Task: estimate the HSE06-D3(BJ) on r²SCAN+rVV10 geometries result for a single N₂ molecule on pristine unsupported hexagonal BL SiO₂ (at the penetration transition state).
Answer: calculated gap between the filled and empty levels at Γ (in a periodic sheet of 84 atoms) 7.30 eV

Q: What does ωB97M-V/SMD//B3LYP-D4 give for the first transition state in the aqueous cleavage of the Si-Si bond of Si(SiH3)2(OH)-SiH3 (a cluster model of silicon) by F⁻ (2 further explicit waters, etchant at 1 mol/L, associative path; at this point: Si-F forms)?
A: The Si-Si Wiberg bond order (bond to the leaving group) is 0.93, the intrinsic atomic orbital charge on the central Si is 0.64 e, the intrinsic atomic orbital charge on the leaving Si is 0.34 e and the Si-F Wiberg bond order (forming bond) is 0.19.

Task: estimate the r2SCAN result for Mg_Ru at the Σ5(310)[001] STGB in RuAl (CsCl structure) (solute coverage 1.18 atoms/nm²).
Answer: shortest Mg-Al distance 2.50 Å, shortest Mg-Ru distance 2.55 Å, Bader charge of the Mg solute 1.58 e and expansion normal to the boundary, relative to the clean one 0.04 Å

Q: What does rev-vdW-DF2//r²SCAN+rVV10 give for the etch reaction LaF3(s) + CH4(g) → LaF2(CH3)(g) + HF(g) of bulk LaF3 (P-3c1) (remark: only r2SCAN+rVV10 has a lab check's verdict)?
A: The overall reaction energy per atom removed is 6.75 eV.

Q: What does r²SCAN+rVV10 give for orthorhombic antipolar Hf₀.₅Zr₀.₅O₂ (space group No. 61, Pbca) containing tellurium on 12.5% of its cation sites (0 GPa, Hf₁₄Zr₁₄Te₄O₆₄ quasirandom supercell, single configuration) (remark: not checked against measurements)?
A: The shortest edge of the pseudocubic cell is 5.056 Å, the middle edge of the pseudocubic cell is 5.099 Å and the longest edge of the pseudocubic cell is 5.278 Å.

Task: estimate the HSE06 on r²SCAN geometries result for a Ga atom (neighbours O at 1.85, 1.87 and 1.90 Å; nearest metal Zn at 2.98 Å; 1.88 Å from the defect) with the most spin in its sphere at an O vacancy (charge +1; the missing O was bonded to 3 Ga; nearest metals Ga at 1.9 Å, Ga at 2.3 Å, Zn at 2.8 Å, Ga at 3.0 Å and Zn at 3.4 Å) in non-crystalline Ga-Zn oxide of metal composition Ga:Zn = 1:1 (remark: a learned potential made the glass; this form is never the stable one in HSE06).
Answer: net s spin on the atom (in its PAW sphere) 0.150 electrons, net p spin on the atom (in its PAW sphere) 0.119 electrons and net d spin on the atom (in its PAW sphere) 0.006 electrons

Q: What does ωB97M-V//ωB97X-D3(BJ) give for gaseous MoO2Cl(NEtMe) (name: chloro(ethylmethylamido)dioxomolybdenum) (remark: not checked against measurements)?
A: The vertical ionization energy is 9.51 eV, the vertical electron affinity is 0.81 eV, the adiabatic electron affinity is 1.79 eV and the anion vertical detachment energy is 2.74 eV.

Q: What does r²SCAN+rVV10 give for the reaction Si-F + NH3 → Si-NH2 + HF of one molecule with one Si-F bond in amorphous silicon oxyfluoride (SiOF) whose F atomic fraction is 7% (represented by Si₃₆F₈O₆₈) (at one 1.58 Å bond picked for a low transition state, with the attacked Si bonded to F at 1.58, O at 1.60, O at 1.61 and O at 1.62 Å, and the leaving F to Si at 1.58 Å, the 1st of 2 such, at the transition state) (remark: the glass is a bond-switching model; other bonds change too; the highest of 2 saddles)?
A: The distance from the attacked Si to the leaving F is 2.86 Å, the distance from the attacked Si to the molecule's N is 1.79 Å, the distance from the molecule's N to the transferred H is 1.18 Å and the distance from the leaving F to the transferred H is 1.27 Å.